With r²SCAN, we obtain for HfMo2N [Cmmm] (with the lattice vectors of HfTi2N) a mean density of states in a window of roughly ±0.2 eV centred on EF of 0.766 states/eV per atom, an average Fermi velocity of 3.396 10⁵ m/s, an unscreened plasma energy averaged over polarisation directions of 4.936 eV and a ρ × λ (directional average) of 8.992 10⁻¹⁶ Ω m².

With BEEF-vdW, we obtain for SrMgCuZn [R3m] a mean density of states in a window of roughly ±0.2 eV centred on EF of 0.590 states/eV per atom and an average Fermi velocity of 5.966 10⁵ m/s.

Calculations on Er2Ni2Al [Immm] with r²SCAN yield a mean density of states in a window of roughly ±0.2 eV centred on EF of 0.899 states/eV per atom, a spin polarization around the Fermi energy of -31.64 % and a maximum local spin moment of 2.910 μB.

With TPSS, we obtain for AgLa2Y [P4mm] a mean density of states in a window of roughly ±0.2 eV centred on EF of 1.423 states/eV per atom and an average Fermi velocity of 2.710 10⁵ m/s.

Calculations on MnIn [P6/mmm] (-2% uniaxial strain along [11-20]) with HSE06 yield a mean density of states in a window of roughly ±0.2 eV centred on EF of 0.441 states/eV per atom, a spin polarization around the Fermi energy of -26.06 %, a maximum local spin moment of 4.241 μB, a strain energy per atom of 2.489 meV atom⁻¹ and a uniaxial stress σ (positive in tension) of -1.895 GPa.

Calculations on AgGeP [R3m] with TASK yield a mean density of states in a window of roughly ±0.2 eV centred on EF of 0.206 states/eV per atom and an average Fermi velocity of 4.736 10⁵ m/s.

With PBEsol, we obtain for CsNaHgF6 [P312] a mean density of states in a window of roughly ±0.2 eV centred on EF of 1.203 states/eV per atom.

With optB88-vdW, we obtain for VHf2S3Se3 [P3m1] a mean density of states in a window of roughly ±0.2 eV centred on EF of 0.237 states/eV per atom, a spin polarization around the Fermi energy of 79.86 % and a maximum local spin moment of 1.236 μB.

With HSE06, we obtain for Ag2CuAl [P2/m] a mean density of states in a window of roughly ±0.2 eV centred on EF of 0.248 states/eV per atom and an average Fermi velocity of 10.29 10⁵ m/s.

With PBEsol, we obtain for fluorite-type iron disilicide ((001) in-plane biaxial strain of +1.2%) a mean density of states in a window of roughly ±0.2 eV centred on EF of 0.860 states/eV per atom, an average Fermi velocity of 4.084 10⁵ m/s, a strain energy per atom of 1.116 meV atom⁻¹ and a mean biaxial stress (tension positive) of 1.525 GPa.

Calculations on ScCo4Au [F-43m] with TASK (remark: doubtful) yield a mean density of states in a window of roughly ±0.2 eV centred on EF of 0.921 states/eV per atom.

Calculations on BaLaNiO4 [I4mm] with PBEsol+SOC yield a mean density of states in a window of roughly ±0.2 eV centred on EF of 0.169 states/eV per atom.

Calculations on Ta6MoW3 [Amm2] with PBEsol yield a mean density of states in a window of roughly ±0.2 eV centred on EF of 0.825 states/eV per atom.

With PBEsol, we obtain for La2Ru4ZnSn3 [P-4m2] a mean density of states in a window of roughly ±0.2 eV centred on EF of 0.504 states/eV per atom.

With WC, we obtain for FeMn2Pt [P4/mmm] a mean density of states in a window of roughly ±0.2 eV centred on EF of 1.433 states/eV per atom, an average Fermi velocity of 2.977 10⁵ m/s, a spin polarization around the Fermi energy of 0.60 % and a maximum local spin moment of 1.267 μB.

With r²SCAN, we obtain for Ti2Cr [Cmcm] (-1.5% biaxial strain in the (001) plane) a mean density of states in a window of roughly ±0.2 eV centred on EF of 1.220 states/eV per atom, a strain energy per atom of 4.398 meV atom⁻¹ and a mean biaxial stress (tension positive) of -3.409 GPa.

Calculations on zirconium(IV) telluride [R-3m] with HSE12 yield a mean density of states in a window of roughly ±0.2 eV centred on EF of 0.096 states/eV per atom.

With HISS, we obtain for CaZr2Pd2 [I4/mmm] a mean density of states in a window of roughly ±0.2 eV centred on EF of 0.351 states/eV per atom.

Calculations on WTiN [P2/m] with rVV10 yield a mean density of states in a window of roughly ±0.2 eV centred on EF of 0.602 states/eV per atom.

With HSE06, we obtain for MgLaAuGe2 [I-4m2] a mean density of states in a window of roughly ±0.2 eV centred on EF of 0.385 states/eV per atom.

With HSE06, we obtain for Pt3Ni2 [C2/m] a mean density of states in a window of roughly ±0.2 eV centred on EF of 0.376 states/eV per atom, a spin polarization around the Fermi energy of -24.32 % and a maximum local spin moment of 1.358 μB.

Calculations on CsKSbF6 [P3m1] (with the lattice vectors of CsKBiF6) with LDA (remark: doubtful: it relaxed to a cell whose proportions differ from the given one's by over 8%) yield a mean density of states in a window of roughly ±0.2 eV centred on EF of 0.452 states/eV per atom.

With r2SCAN+rVV10, we obtain for SrMgAu2Si2 [P-3m1] (on the lattice of SrMgCu2Si2) a mean density of states in a window of roughly ±0.2 eV centred on EF of 0.333 states/eV per atom.

Calculations on HfPd [P4/nmm] with LDA yield a mean density of states in a window of roughly ±0.2 eV centred on EF of 0.872 states/eV per atom.